Computed values

According to DFT-PBEsol, hexagonal CaNi2Si(10-10) surface (P63/mmc) (10.3 Å film) has an average nearest-neighbor distance of 2.427 angstrom, a vertical distance between the film's topmost and bottommost nuclei of 8.987 angstrom and a separation of the closest pair of atoms of 2.269 angstrom.
At the DFT-PBEsol level, the (010) surface of Zr4CN3 (C2/m) (6.5 Å film) shows an average nearest-neighbor distance of 2.153 angstrom, a vertical distance between the film's topmost and bottommost nuclei of 4.907 angstrom and a separation of the closest pair of atoms of 2.103 angstrom.